Within DFT (r2SCAN), Co₄Fe₅Ge in C2/m is found to have a ratio of the second-greatest to the greatest of the three principal plasma energies of 0.98, a share of sunlight that a flat surface absorbs of 39 %, a transmittance of daylight through a film 10 nm thick of 22 %, a plasmonic quality −ε1/ε2 at 633 nm of 0.07, a reflectance at 633 nm of 56 % and a contrast of the reflectance between polarisations at 633 nm of 1 points.
Within DFT (r2SCAN), CuTe₄V₂ in C2/m is found to have a ratio of the second-greatest to the greatest of the three principal plasma energies of 0.87, a share of sunlight that a flat surface absorbs of 56 %, a transmittance of daylight through a film 10 nm thick of 37 %, a plasmonic quality −ε1/ε2 at 633 nm of 0.00, a reflectance at 633 nm of 40 % and a contrast of the reflectance between polarisations at 633 nm of 6 points.
Ni5B3 in I4/mcm was studied in DFT (r2SCAN), where its ratio of the second-greatest to the greatest of the three principal plasma energies equals 1, its share of sunlight that a flat surface absorbs equals 36 %, its transmittance of daylight through a film 10 nm thick equals 28 %, its plasmonic quality −ε1/ε2 at 350 nm equals 0.00, its reflectance at 350 nm equals 35 % and its contrast of the reflectance between polarisations at 350 nm equals 1 points.
Within r2SCAN+D4, TiW₅ in Cmmm is found to have a ratio of the second-greatest to the greatest of the three principal plasma energies of 0.94 and a share of sunlight that a flat surface absorbs of 37 %.
TiTaMo in I4mm was studied in DFT (r2SCAN), where its ratio of the second-greatest to the greatest of the three principal plasma energies equals 1, its share of sunlight that a flat surface absorbs equals 37 %, its transmittance of daylight through a film 10 nm thick equals 19 %, its plasmonic quality −ε1/ε2 at 633 nm equals 0.00, its reflectance at 633 nm equals 56 % and its contrast of the reflectance between polarisations at 633 nm equals 11 points.
S₂Ta₅ in I4/mmm was studied in DFT (r2SCAN), where its ratio of the second-greatest to the greatest of the three principal plasma energies equals 1, its share of sunlight that a flat surface absorbs equals 42 %, its transmittance of daylight through a film 10 nm thick equals 23 %, its plasmonic quality −ε1/ε2 at 633 nm equals 0.00, its reflectance at 633 nm equals 55 % and its contrast of the reflectance between polarisations at 633 nm equals 8 points.
Within DFT (r2SCAN), Nb5Bi in Cmmm is found to have a ratio of the second-greatest to the greatest of the three principal plasma energies of 0.78, a share of sunlight that a flat surface absorbs of 39 %, a transmittance of daylight through a film 10 nm thick of 19 %, a plasmonic quality −ε1/ε2 at 633 nm of 0.06, a reflectance at 633 nm of 60 % and a contrast of the reflectance between polarisations at 633 nm of 4 points.
Within DFT (r2SCAN), Li3MgNi4O8 in R-3m (remark: only rough, in a semimetal) is found to have a ratio of the second-greatest to the greatest of the three principal plasma energies of 0.92.